Calculated properties

crystal & space group & case & method & remark & result & lab value \\
\hline
Cs$_{2}$LiVI$_{6}$ & P$\bar{3}$m1 & +3% strain along [0001], no Poisson relaxation & SevenNet-0 (machine-learned potential) & - & strain energy 2.531 meV per atom; uniaxial normal stress (compression negative) 0.656 GPa & - \\
Sc3In3Sb2Se4 & P-1 & on the lattice of Sc3In3Sb2Te4 & r²SCAN & - & computed band-gap energy 0.00 eV & - \\
In$_{2}$Sb$_{4}$N$_{3}$P$_{3}$ & P3m1 & - & TASK & - & electronic DOS in a window of about ±0.4 eV centered on the Fermi energy 0.333 states/eV per atom & - \\
Na2H2Te & C2/c & - & PET-OMat-S (machine-learned potential) & - & V/N 20.6 A^3/atom & - \\
LiTaO3 & R-3c & - & HSE06 & - & E$_{form}$ -2.82 eV/atom & LiTaO3 (hexagonal, R3c): formation enthalpy = -1419.2 kJ/mol (298 K) \\
double perovskite Sr2AlTaO6 & Fm-3m & - & r2SCAN0 & - & absorption edge at α = 10 μm⁻¹ 6.882 eV; reflectance (589 nm) 9.994 %; RI at 589 nm 1.925; extinction coefficient κ (λ = 589 nm) 0.000; RI at 193 nm 2.411; extinction coefficient κ (λ = 193 nm) 0.016 & - \\
ordered GaSb$_{0.25}$As$_{0.75}$ & Cm & [001] axis strained uniaxially by -1.5% & HSE06 & - & V/N 24.2 A^3/atom & - \\
ScAuGa & P-6m2 & - & MACE-MPA-0 (machine-learned potential) & - & c$_{44}$ 38.95 GPa; ν$_{H}$ 0.295; isotropic aggregate V$_{P}$ 4.094 km s⁻¹; transverse sound velocity v$_{t}$ of the polycrystalline aggregate 2.208 km s⁻¹; Debye temperature from elastic constants 276.7 K & - \\
Y$_{2}$Ni$_{2}$CGe$_{2}$ & C2/m & P = 12 GPa & GGA-PBEsol & - & V/N 14.6 A^3/atom & - \\
WNi$_{2}$Zn$_{3}$ & P4/mmm & - & GGA-PBEsol & - & incompressibility 186 GPa & - \\
Sn5Ge2Si3 & Imm2 & - & optB88-vdW & - & electronic DOS in a window of about ±0.2 eV centered on the Fermi energy 0.100 states/eV per atom & - \\
C$_{6}$H$_{9}$N$_{3}$Te$_{2}$ & P2$_{1}$ & - & rVV10 & - & V/N 13.0 A^3/atom & - \\
HfTiNi$_{2}$Cu$_{2}$In$_{2}$ & P$\bar{4}$m2 & ordering with P$\bar{4}$m2 symmetry, 33% of pairs unlike & GGA-PBEsol & - & electronic DOS in a window of about ±0.4 eV centered on the Fermi energy 0.488 states/eV per atom; energy difference ΔE with respect to the P$\bar{4}$m2 arrangement having 100% dissimilar-atom pairs 82.89 meV per atom & - \\
Zr$_{3}$Rh$_{2}$Ga$_{4}$ & P$\bar{6}$ & - & GGA-PBEsol & - & V/N 16.8 A^3/atom & - \\
Hf$_{2}$ZrTiN$_{4}$ & C2/m & +2% strain along [100], no Poisson relaxation & r²SCAN & - & computed band-gap energy 0.00 eV & - \\
TaW$_{5}$Mo$_{4}$ & P4/mmm & +1.5% biaxial strain parallel to (001) & GGA-PBEsol & - & V/N 16.0 A^3/atom & - \\
Cs$_{2}$SnCl$_{2}$At$_{2}$ & I4/mmm & P = 1 GPa & mTASK & - & directionally averaged hole effective mass (harmonic mean) 0.308 mₑ & - \\
Na2Nb2SeS5 & Cm & - & GGA-PBEsol & - & electronic DOS in a window of about ±0.2 eV centered on the Fermi energy 0.171 states/eV per atom & - \\
Na$_{2}$MgHgF$_{6}$ & R3 & ordering with R3 symmetry, 77% of pairs unlike & r²SCAN & - & V/N 13.2 A^3/atom & - \\
MgBeMn$_{4}$Se$_{6}$ & P3m1 & - & SevenNet-0 (machine-learned potential) & - & V/N 24.8 A^3/atom & - \\
Au$_{2}$HgGeS$_{4}$ & Pmn2$_{1}$ & - & GGA-PBEsol & doubtful & directionally averaged hole effective mass (harmonic mean) 1.075 mₑ & - \\
PbSn$_{2}$Mg$_{2}$Te$_{5}$ & I4mm & [110] axis strained uniaxially by +1% & M06-SX & - & computed band-gap energy 0.90 eV & - \\
MgZnIn$_{4}$O$_{8}$ & Amm2 & - & LDA & doubtful: it includes the strain energy of another functional's geometry & E$_{form}$ -1.88 eV/atom & - \\
Ga$_{6}$N$_{2}$P$_{3}$Sb & Pm & - & MACE-MPA-0 (machine-learned potential) & - & incompressibility 68 GPa & - \\
CuIn$_{3}$ & P6$_{3}$/mmc & - & LDA & - & electronic DOS in a window of about ±0.2 eV centered on the Fermi energy 0.403 states/eV per atom & - \\
GaBSb$_{2}$ & R3m & - & SCAN & - & electronic DOS in a window of about ±0.2 eV centered on the Fermi energy 0.052 states/eV per atom & - \\
HfV2SiC4 & P3m1 & - & PET-OMAD-S (machine-learned potential) & - & VRH shear modulus G 72.65 GPa; isotropic Young's modulus in the Voigt–Reuss–Hill (VRH) scheme 192.1 GPa; c$_{11}$ 296.8 GPa; c$_{12}$ 170.9 GPa; c$_{13}$ 112.5 GPa; c$_{33}$ 253.8 GPa & - \\
Ba$_{5}$SrTi$_{4}$O$_{14}$ & Amm2 & [001] axis strained uniaxially by +1% & r²SCAN & - & V/N 14.1 A^3/atom & - \\
InSiTe$_{3}$ & P$\bar{3}$1m & +0.5% biaxial strain parallel to (0001) & r2SCAN+D4 & - & computed smallest direct gap 0.994 eV & - \\
SrMg$_{2}$Cu$_{2}$ & I4/mmm & - & HSE06 & - & V/N 22.9 A^3/atom & - \\
SrIn$_{2}$O$_{4}$ & C2/m & - & rev-vdW-DF2 & doubtful: it relaxed to a cell whose proportions differ from the given one's by over 8% & CBM effective mass 0.22 mₑ & - \\
MgPbS$_{2}$ & Pmc2$_{1}$ & - & DD-RSH-CAM & - & computed smallest direct gap 3.509 eV & - \\